Task: estimate the PBEsol result for cadmium scandium sulfide (CdScS2) (R-3m) (in the MgScS2 lattice).
Answer: density of states within about 0.2 eV of the Fermi level 0.589 states/eV per atom, mean Fermi velocity 2.991 10⁵ m/s, Drude plasma energy (mean over directions) 3.138 eV, Drude plasma energy (in the basal plane) 3.174 eV, Drude plasma energy (along c) 3.066 eV and resistivity times mean free path, ρλ (mean over directions) 16.96 10⁻¹⁶ Ω m²

Q: What does MS-PBEl give for the Ta-Mo-Ga compound TaMo2Ga (P4/mmm)?
A: The density of states within about 0.2 eV of the Fermi level is 0.724 states/eV per atom and the mean Fermi velocity is 3.569 10⁵ m/s.